First-principles data

formula  symmetry  functional  volume [Å³ per atom]
In2SeS  P1  rev-vdW-DF2  25.3